Crystal  Space group  Case  Theory  Remark  Result
amorphous InGaZnO4 with a low mass density of 4.75 g cm⁻³  -  Zn atom (bonded to 3 O; to 4 O without the defect; 2.94 Å from the defect) at interstitial H (charge +1; as a hydroxyl; nearest metals Ga at 2.4 Å, In at 2.7 Å, Zn at 2.9 Å, In at 2.9 Å and Zn at 3.2 Å)  r2SCAN  not checked against measurements; a learned potential made the glass; without the cell's charged background, about 0.2 eV higher per unit of positive charge; with the core hole its sign may differ  initial-state Zn 1s core-level binding energy shift relative to the Zn average in the defect-free film 0.39 eV; Zn 1s BE shift (initial state only, same atom, defective minus pristine) 0.29 eV
titanium boride (TiB2)  P6/mmm  O interstitial, minimum-energy position, CN = 1 (O–B), via dissociation of H2O into dissolved O and free H2  PBEsol on rescaled r²SCAN geometries  not checked against measurements  dissolution energy neglecting zero-point vibrations 5.00 eV; E_sol incl. r2SCAN ZPE 4.83 eV
titanium silicide (TiSi2)  Cmcm  off-center Pt_Ti  RPBE  not checked against measurements  relative formation energy of Pt (most stable site = 0) under extreme Ti-rich conditions, at which a native defect forms at no energy cost 3.54 eV; relative formation energy of Pt (most stable site = 0) under extreme Si-rich conditions, at which a native defect forms at no energy cost 0.26 eV; formation energy relative to the most stable Pt site, at the midpoint of the chemical potential range 1.90 eV
free-standing hexagonal BN monolayer with one N atom replaced by CH3  -  -  rev-vdW-DF2  one charge is never the lowest in HSE06 (negative U); such values missed their lab check  transition level ε(+1/+2) measured from the VBM -1.85 eV; (+2/+1) transition level referenced to vacuum -7.82 eV; transition level ε(−2/−1) measured from the VBM 4.31 eV; (-1/-2) transition level referenced to vacuum -1.66 eV
MoCl5 on clean TiN(100)  -  adsorbed as the whole molecule, 0.86 per square nanometre  r²SCAN+rVV10  -  adsorbate charge state from Bader charge analysis (net charge, electron gain negative) -1.43 e; work function change upon adsorption 2.37 eV; magnitude of the net Hirshfeld spin moment on the adsorbate 2.07 μ_B
amorphous Al2O3 with 7.2×10¹⁴ OH/cm²  -  H2 adsorbed on a full inhibitor layer of aniline (bound by aniline + OH* → C6H6N* + H2O; 4.5 per nm²), 1.11 nm² supercell  r²SCAN+rVV10  one patch of a glass that a learned potential made; the slab has a lower form  shift in the slab cell's dipole moment caused by adsorption (positive end towards vacuum counted as positive) 0.00 e Å; ΔE_ZPE of adsorption 0.09 eV; harmonic-limit adsorption entropy at 250 °C, 1 bar -94 J/(mol K)
HCl/Si(100) at a coverage of 6.8 HCl per nm² (starting from the clean p(2×2) buckled-dimer surface)  -  recoil ejection of SiCl3 from the surface, SiCl3 with 1 Si-Si bond to the surface given a translational kick straight out along the normal, its Si starting 1.03 Å under the highest atom, in a 1.18 nm² cell at 0 K  r2SCAN  Bader's method divides the host's own bonds unreliably  initial Bader charge of the Si recoil atom 1.89 e; mean partial charge from Bader analysis on the silicon attached to it before momentum transfer 0.79 e
α-quartz SiO2  P3221  complex formed by a substitutional Al impurity at the Si site and the H interstitial, charge -1, spin 1/2, about C1 symmetry, nucleus: Al with 4 O at 1.72 to 1.73 Å, part of the defect, 2.44 Å from the atom with the most spin  PBEsol on HSE06 geometries  this charge is never the stable one  aluminum-27 nuclear quadrupole coupling eQV_zz/h 2.32 MHz; spin density integrated over the atom's Voronoi cell 0.001 electrons
MgO (B1) Σ17[1-10](334) STGB  -  -  PBEsol  not checked against measurements  ideal work of separation 2.89 J m⁻²
adsorbate-free Ru(0001)  -  surface Ru atom (bonded to H and 9 Ru, and to Si of the adsorbate; 0.1 Å above the adsorbate-free surface's top heavy atom; one of 3 alike) beside the adsorbed product of the step SiH2* → SiH* + H* (earlier: SiH4 dissociates at its bond to H, then the fragment gives H to the face), areal coverage of 0.99 per square nanometer  RPBE ΔSCF on r²SCAN+rVV10 geometries  its lab check passed, but had no case like this; one H had left the Si atom beforehand, which the equation doesn't show; the product may have lower forms  Ru 3d5/2 core-level binding energy relative to EF (calibrated against one experimental peak) 279.68 eV; ΔBE(Ru 3d5/2) vs. the substrate peak -0.32 eV
beta-Si3N4 (0001) (clean surface)  -  surface Si atom (bonded to 3 N, and to P of the adsorbate; 0.1 Å below the adsorbate-free surface's top heavy atom) beside reacted PH3 (split into PH2 (on Si) and H (on N)), areal coverage of 0.67 per square nanometer  r²SCAN ΔSCF on r²SCAN+rVV10 geometries  its lab check passed, but had no case like this; the surface is metastable, as it has a lower form; other products may be lower  EB(Si 2p3/2) (adsorbate-free surface E_vac = 0, calibrated to one experimental line) 106.02 eV; ΔBE(Si 2p3/2) vs. the substrate peak -0.79 eV; Si 2p3/2 initial-state shift vs. the substrate line -0.64 eV; Si 2p3/2 core-level shift from the substrate line (final-state part only) -0.15 eV
otherwise H-covered (11-20) surface of 4H-SiC  -  reaction H2(g) + Cl* → H* + HCl(g) (exchange with a surface group; the two bonds swap partners) at a surface Si atom, neighbouring C capped by H, 1.07 nm² simulation cell  RPBE//r²SCAN+rVV10  not checked against measurements  pre-reaction adsorption energy, negative when bound 0.03 eV; E(separated products) − E(separated reactants) 0.64 eV; energy of reaction from isolated reactants to adsorbed products, before any product desorbs 0.67 eV; E_des of the gaseous product -0.03 eV
formation of the SiH2⁺/OH⁻ ion pair in electron collisions with free SiH2(OH) molecules  -  -  CCSD(T)//ωB97X-D3(BJ)  not checked against measurements  thermochemical threshold at 0 K 11.55 eV
the gas-phase dissociation Hf(O)H2 → Hf(O)H + H  -  -  r²SCAN-D4//ωB97X-D3(BJ)  not checked against measurements  BDE(0 K) 2.90 eV
rhodium silicide (RhSi)  Pnma  ideal stoichiometry  PBEsol + transition-state theory with r²SCAN vibrations  the same calculation in r2SCAN missed its lab check on diffusion in compounds; a lower path may exist  Arrhenius activation energy of the b-axis net-transport diffusion coefficient (not the tracer one) of Si at 300 °C 3.14 eV; log10 D_Si (cm²/s) at 100 °C, ∥ b, net transport, not tracer -43.8; log10 D_Si (cm²/s) at 300 °C, ∥ b, net transport, not tracer -29.0; log10 D_Si (cm²/s) at 400 °C, ∥ b, net transport, not tracer -24.9
tetragonal rutile SnO2  -  substitutional N impurity at the O site, ground-state configuration in each charge state  HSE06  the supercell may bias an open shell's anisotropy; not checked against measurements  formation energy change ΔE_form of the defect in charge state 0 for a -1.5% hydrostatic change in cell volume 58 meV; formation energy change ΔE_form of the defect in charge state 0 for a +1.5% hydrostatic change in cell volume -56 meV; formation energy at -2% (001) biaxial strain relative to the unstrained crystal, q = 0 102 meV; formation energy at +2% (001) biaxial strain relative to the unstrained crystal, q = 0 -84 meV; formation energy relative to the unstrained crystal at -1% strain under [100] uniaxial stress, defect charge 0 9 meV; formation energy relative to the unstrained crystal at +1% strain under [100] uniaxial stress, defect charge 0 -10 meV
hafnon (HfSiO4)  -  Hf vacancy, charge -1, spin 1/2, about C1 symmetry, nucleus: O with 1 Si at 1.63 Å and 2 Hf at 2.11 to 2.33 Å, 2.74 Å from the atom with the most spin  HSE06  this charge is never the stable one  site-projected net spin of p character (PAW sphere) 0.028 electrons
(-111)-oriented monoclinic HfO2 after surface hydroxylation (2.3 × 10¹⁴ terminal and 2.3 × 10¹⁴ bridging OH groups/cm²)  -  C atom (bonded to O and Co, and to O of the surface) of intact adsorbed CoCp(CO)2, areal coverage of 0.76 per square nanometer  PBEsol ΔSCF on r²SCAN+rVV10 geometries  its lab check passed, but had no case like this; a bond of the surface opens; less sure, as electrons probably drifted into a level that the hole pulls down  EB(C 1s) (adsorbate-free surface E_vac = 0, calibrated to one experimental line) 292.37 eV
removal of a neutral OAc fragment from Ir(OAc)2⁺ in vacuum to leave Ir(OAc)⁺  -  -  ωB97M-V//ωB97X-D3(BJ)  not checked against measurements  reaction energy for dissociation at 0 K 4.75 eV
dimerized (100) surface of Si0.5Ge0.5 with (2×1) periodicity and one hydrogen atom adsorbed on each dimer atom  -  C atom (in C6H18N3Zr; bonded to 3 H and N; one of 6 alike) of the adsorbed product of the step Si-H* + Zr(NMe2)4 → Si-Zr(NMe2)3* + HNMe2, areal coverage of 0.82 per square nanometer  PBEsol ΔSCF on r²SCAN+rVV10 geometries  its lab check passed, but had no case like this; one random arrangement of the alloy; the product may have lower forms  EB(C 1s) (adsorbate-free surface E_vac = 0, calibrated to one experimental line) 290.85 eV
clean Si0.75Ge0.25(001)-2×1  -  band of the Si-H stretch of SiH2 bonded to two Si (2 modes per cell) at the reacting site after the step Si2H6(g) → Si2H5* + H* (at the two atoms of one dimer (bare Si and bare Si)), cell area 2.4 nm²  rev-vdW-DF2  the product may have lower forms  bond length averaged over the stretching bonds 1.500 Å
intermetallic CoAl  Pm-3m  sulfur trapped by the cobalt vacancy, S with 8 Al and 6 Co neighbors  RPBE on rescaled r²SCAN geometries  not checked against measurements; run without spin, though r2SCAN would give the crystal moments; the small cell strains the interstitial, raising its energy  Eb of interstitial S to the vacancy (no ZPE, Eb > 0 for attraction) 3.02 eV; S–vacancy binding energy (relative to interstitial S, positive for attraction, with r2SCAN ZPE correction) 3.07 eV
polar orthorhombic (Pca21) Hf0.5Zr0.5O2  -  (101) film at +3% biaxial strain, one quasi-random Hf16Zr16O64 cell  r²SCAN+rVV10  not checked against measurements  unit-cell parameter a 5.272 Å; unit-cell edge b 5.191 Å; cell length c 5.075 Å
beta-Ga2O3  C2/m  C on O's site, threefold (two tetrahedral Ga neighbors) O site, charge +4, C relaxed off the site, like an interstitial beside a vacancy  r2SCAN  -  C off-site displacement Δr 1.54 Å
clean tungsten (110) surface  -  isopropoxodimethylaluminium adsorbed on a full inhibitor layer of aniline (bound by aniline → C6H6N* + ½ H2; 2.0 per nm²), less one molecule per cell,, 1.48 nm² supercell  optB88-vdW//r²SCAN+rVV10  not checked against measurements  molecular adsorption energy (negative if bound) -2.36 eV
amorphous In-Ga-Zn oxide (In:Ga:Zn = 1:1:2)  -  Zn atom (bonded to 4 O; to 5 O without the defect; 2.32 Å from the defect) at interstitial H (charge +1; as a hydroxyl; nearest metals Zn at 2.3 Å, Zn at 2.6 Å, Zn at 2.6 Å, In at 2.7 Å and In at 2.8 Å)  LAK on r²SCAN geometries  such values missed their lab check; a learned potential made the glass; the sign means little, as η is near 1  nuclear quadrupole coupling constant C_Q of ⁶⁷Zn -31.1 MHz
gallium nitride (GaN)  P63mc  substitutional Si on the N site at the (10-10) IDB*, q = -1  r2SCAN  -  shortest interatomic distance from Si at the site adjacent to the fault plane (closest site) 2.174 Å; shortest bond length of Si in the bulk-like region away from the fault 2.187 Å
gaseous LaI(OH)  -  name: hydroxoiodolanthanum  ωB97M-V//ωB97X-D3(BJ)  not checked against measurements  adiabatic ionization energy 5.40 eV
wurtzite AlN alloyed with Sc at 50% of cation sites, where Sc-containing and Sc-free basal cation planes alternate  -  σ = 0, Al24Sc24N48 cell, uniform +P → layered hexagonal → −P switching  PBEsol  not checked against measurements  energy barrier for polarization reversal 40.6 meV per formula unit; ΔE(reversed − initial), same dopant site occupancy 0.0 meV per formula unit
Ir  Fm-3m  freestanding 0.39-nm-thick (100)-oriented thin film, 2-layer slab at 300 K, current in the [001] direction  PBEsol + non-self-consistent spin-orbit coupling on rescaled r²SCAN geometries  not checked against measurements; the relaxation wasn't fully converged; functionals differ widely on its moments  width-normalized ballistic conductance 10.1 G₀/nm; area-specific ballistic conductance G_bal/A 2.04 ×10¹⁵ S/m²; ballistic G/A as a fraction of the bulk value 1.05; σ/σ_bulk (same constant τ) 0.579
a-Ta2O5 surface at a coverage of 4.7 OH/nm²  -  band of the O-H stretch of hydrogen-bonded OH bonded to Ta (one mode per cell), cell area 1.3 nm²  rev-vdW-DF2  such values missed their lab check in r2SCAN+rVV10; one small patch, and a learned potential made the glass  harmonic normal-mode frequency 3333 cm^-1
chlorine atom bound to the bare platinum(111) surface  -  surface concentration 0.94E14 cm-2  r²SCAN+rVV10  this method missed its lab check; the program warned about an electronic state  ΔE_ads (negative means binding) -3.00 eV; adsorption energy E_ads, with ½ E(Cl2) as the adsorbate reference -1.69 eV